Computed values

Within harmonic transition-state theory on rev-vdW-DF2, scission of surface-bound CHCHCCCH into surface-bound CHCHC and CHC on the Ni/Si termination of NiSi(111) (remark: this method missed its lab check on barriers; no saddle was found on the path) is found to have a log10 of the forward rate coefficient in s⁻¹ at 200 °C of -4.8, a log10 of the forward rate coefficient in s⁻¹ at 300 °C of -1.4, a log10 of the forward rate coefficient in s⁻¹ at 400 °C of 0.9 and a 300 °C reverse rate constant per site at unit coverages, log10(k/s⁻¹) of 2.6.

Within harmonic transition-state theory on rev-vdW-DF2, Al(N(CH3)2)2F* → Al(N(CH3)2)2* + F* on the Al-terminated γ-TiAl(110) surface (remark: this method missed its lab check on barriers) is found to have a log10 of the forward rate coefficient in s⁻¹ at 200 °C of 6.6, a log10 of the forward rate coefficient in s⁻¹ at 300 °C of 7.8, a log10 of the forward rate coefficient in s⁻¹ at 400 °C of 8.6, a 300 °C reverse rate constant per site at unit coverages, log10(k/s⁻¹) of 11.1 and a log10 of the reaction probability per gas-surface collision at 300 °C of 0.0.